First-principles data

[DFT-HSE06] c-indium sesquioxide, Cd(In), In site with 6 O ligands, mean bond length 2.19 Å, net spin moment 2 μB when the charge is +1 and 1 μB when it is 0 (remark: the same atoms are lower as another defect; the host also self-traps holes; such energies were too low in their lab check): vertical photoionization energy (hole release from charge +1) = 1.16 eV
[ωB97M(2) with measured sublimation enthalpies] reaction Rh(hfac)(CO)2(g) + AlH3(N(CH3)3)(g) → Rh(s) + AlH2(hfac)(g) + N(CH3)3(g) + 2 CO(g) + 1/2 H2(g), hfac: hexafluoroacetylacetonate (remark: the same calculation in ωB97M-V missed its lab check): reaction enthalpy at 298 K = -0.30 eV
[HSE06 ΔSCF on r2SCAN geometries] 4H-carborundum in P6₃mc, Cᵢ-Mg(Si), 4H polytype, charge -2, on the Si site with 4 C at 1.88 to 1.89 Å and the C site with 4 Si at 1.88 to 1.90 Å, atom: Mg with 5 C at 2.06 to 2.18 Å, part of the defect (remark: such values missed their lab check, which had only other elements; the frozen core may make Mg's shifts 10 to 20% too large): core-level Mg 2p binding-energy shift (relative to Mg on Si's site at charge -2) = 0.47 eV
[DFT-HSE06] In on the As site near the interface of HfO₂ on In-terminated InAs(001), 5.0 Å into the InAs from interface 2, the lower cation-terminated (001) face of InAs against HfO2, at a site bonded to 4 In (remark: one site in one model; a metastable level; includes a wider rearrangement of the stack; its depth differs with its charge; this method missed its lab check): transition level above valence band of InAs (+4/+3) = 0.08 eV, transition level below conduction band of InAs (+4/+3) = 0.16 eV, transition level above valence band of amorphous HfO2 (+4/+3) = 2.18 eV, transition level below conduction band of amorphous HfO2 (+4/+3) = 3.37 eV
[DFT-HSE06] missing silicon atom near the interface of pseudomorphic Si₀.₇₅Ge₀.₂₅ on Si(001), within Si₀.₇₅Ge₀.₂₅, 3.4 Å from interface no. 1 (remark: one site in one model; shallow levels aren't counted; a nearby site is lower; a lower state of another sort isn't counted): stable charge with the Fermi level at the VBM of Si0.75Ge0.25 = 0.00 e, stable charge with the Fermi level at the CBM of Si0.75Ge0.25 = -2 e
[DFT-HSE06] Si on Hf's site near the interface of Hf0.5Zr0.5O2/SiO2 on Si(001), amorphous Hf₀.₅Zr₀.₅O₂ side of the first SiO₂/Hf₀.₅Zr₀.₅O₂ boundary, interface 2, depth 0.9 Å, site coordinated to 6 O (remark: one site in one model; this method missed its lab check): isotropic Zr-91 hyperfine coupling of the atom with the most spin (charge state -1) = -82.5 MHz
[RPBE on r2SCAN geometries] rhodium aluminide in Pm-3m, potassium diffusion via vacancies, substitutional on the Al site, paired with V_Al (remark: not checked against measurements): solute-vacancy binding energy (positive if they attract) = -0.01 eV
[r2SCAN on HSE06 geometries] periclase (magnesia), Pd(Mg), charge +1, spin 1/2, about D4h symmetry, nucleus: O with 5 Mg at 2.05 to 2.11 Å and 1 Pd at 2.21 Å, 2.21 Å from the atom with the most spin, mean of 2 alike: quadrupole coupling eQVzz/h of ¹⁷O = -2.78 MHz, net spin on the atom (in its Voronoi cell) = 0.152 electrons